Calculated properties

r²SCAN+U run on Cs₂CoO₃ (Cmce) finished: G = 14.7 GPa, tensile modulus = 38.1 GPa, Poisson's ratio σ = 0.30, theoretical density = 4.76 g/cc, bulk modulus = 30.2 GPa, universal anisotropy = 1.3
r2SCAN run on SrPd₂Zn₄ (P4₂/mnm) finished: average volume of strontium atoms by Bader partitioning = 18.0 Å3, average volume of palladium atoms by Bader partitioning = 22.3 Å3, average volume of zinc atoms by Bader partitioning = 15.2 Å3